First-principles data

When Zr3Te in Amm2 is calculated with r2SCAN, the calculated density is 6.81 g cm⁻³, the energy relative to competing phases is 197 meV per atom, the cohesive energy is 5.21 eV per atom and the DOS at the Fermi level is 0.85 per eV per atom.